Simulation summary

PBE0-D3(BJ)/SMD//B3LYP-D4 gives the aqueous reaction in which HF breaks the Ge-Ge bond of the Ge model cluster GeHF2-GeH3 (plus 3 explicit H2O, etchant conc. 1 M, proceeding associatively) (remark: this method missed its lab check) a ΔG(separated reactants → reactant complex) at 25 °C of 28.3 kJ/mol, a Gibbs energy change from the separated reactants to the first intermediate (adduct) at 25 °C of 26.2 kJ/mol, a ΔG of the second intermediate vs. separated reactants (bond broken, new group bound to the center, 25 °C) of 158.3 kJ/mol and a Gibbs free energy of the product complex relative to the separated reactants at 25 °C of 31.9 kJ/mol. LAK on r2SCAN geometries predicts that a Zn atom (bonded to 3 O; to 4 O without the defect; 2.25 Å from the defect) at an O vacancy (charge +2; the missing O was bonded to 1 In, 1 Ga and 1 Zn; nearest metals Zn at 2.2 Å, Ga at 3.0 Å, Zn at 3.4 Å, In at 3.4 Å and Zn at 3.4 Å) in low-density amorphous InGaZnO4 (5.24 g/cm³) (remark: such values missed their lab check; a learned potential made the glass; the structure isn't a minimum in HSE06; includes a lasting rearrangement of the glass) has a ⁶⁷Zn quadrupole coupling C_Q (eQV_zz/h) of 55.3 MHz. rev-vdW-DF2//r2SCAN+rVV10 predicts that (benzene)(1,3-cyclohexadiene)ruthenium adsorbed on bare W(110) surface (1.13 nm² supercell) (remark: this method missed its lab check on desorption; crowded by its periodic images; the adsorbed molecule has a nearly broken bond) has a molecular adsorption energy (negative if bound) of -4.58 eV. rev-vdW-DF2 predicts that anti-aligned bilayer HfSe2 under interlayer sliding (initial stacking AbC AcB, final stacking AbC BaC) (vertical pressure Pz = 4 GPa, site labels in bottom-up order, uppercase anions) (remark: the same calculation in r2SCAN+rVV10 missed its lab check; sensitive to the choice of valence shells) has a shear domain wall width (Frenkel-Kontorova model) of 2.64 nm. r2SCAN on HSE06 geometries gives the hydrogen interstitial neighboring a gallium monovacancy in GaN (charge -1, spin 1/2, about C1 symmetry, nucleus: N with 4 Ga at 1.95 to 1.96 Å, 2.98 Å from the atom with the most spin, the lower in isotropic coupling's size of 2 such) (remark: in a test radical the isotropic part was over 25% off the all-electron value) a ¹⁴N Fermi contact hyperfine constant of 4.71 MHz and a ¹⁴N anisotropic hyperfine constant b (A∥ = a + 2b) of 2.08 MHz. r2SCAN+rVV10 predicts that an F atom (bonded to C; one of 6 alike) of intact adsorbed hexafluoroacetylacetone (enol) on ZrO2(-111) (monoclinic, hydroxylated, bridging OH at 4.5 nm⁻²) (adsorbed at an areal density of 0.75/nm²) (remark: at best metastable, as a reacted form is lower; a bond of the surface opens) has an internuclear distance of the fluorine-carbon bond of 1.34 Å and a vertical distance above the highest heavy atom of the adsorbate-free surface of 2.9 Å. r2SCAN+rVV10 gives O-vacancy defect near the interface between Al2O3 and Ge(001) (0.4 Å into the amorphous Al2O3 from interface 1, the upper (001) face of Ge against Al2O3, total charge 0, reaction: among the atoms of the O vacancy + H2, a step that breaks Ge-H, Ge-H and Al-O and forms Ge-H, Ge-H, Ge-O, O-Al, Al-O and Al-H) (remark: one path at one site in one model; not checked against measurements) an energy of the initial state with respect to the neutral site plus free H2 of 0.42 eV and a final-state energy relative to the isolated neutral site and gas-phase H2 of 0.83 eV. DFT-r2SCAN gives the oxygen interstitial neighboring antisite silicon on the carbon sublattice in 4H-SiC (P6_3mc, #186) (4H polytype, charge 0, C1 symmetry, atom: the defect's Si, with 1 O and 3 Si as neighbours) (remark: the structure changed as it relaxed) an Einstein wavenumber ν̃_E in the stiffest direction with the remaining atoms held fixed of 658 1/cm, an Einstein-oscillator wavenumber ν̃_E for one atom vibrating along its second-stiffest axis in an otherwise rigid lattice of 539 1/cm and a ν̃_E (softest axis, all other atoms fixed) of 488 1/cm. DFT-r2SCAN predicts that Si substituting for Al at the Σ5 (310)[001] symmetric tilt grain boundary in L12 Al3Sc (0.95 solute atoms per nm²) (remark: not checked against measurements) has a minimum E_seg with respect to an equivalent bulk Al3Sc site (negative if bound) of -0.55 eV. optB88-vdW//r2SCAN+rVV10 gives the reaction MoCl5 → MoCl4* + Cl* on NiSi(010) without adsorbates, in the Pnma convention that takes b as the shortest axis (1.13 nm² supercell) (remark: not checked against measurements; the slab has a lower form) a reaction energy to the adsorbed products, relative to the separated reactants of -4.06 eV. r2SCAN-D4//ωB97X-D3(BJ) predicts that the gas-phase dissociative electron attachment e⁻ + BiF → Bi⁻ + F (remark: not checked against measurements) has a 0 K thermochemical threshold energy of 2.87 eV. ωB97X-D3(BJ) predicts that gaseous GaMe2 (name: dimethylgallium) has a Hirshfeld partial charge on gallium of 0.33 e, a Hirshfeld charge on each CH3 ligand of -0.17 e, a Hirshfeld spin population ρ_spin(Ga) of 0.73 and a sum of Hirshfeld atomic spin populations within each CH3 ligand of 0.14.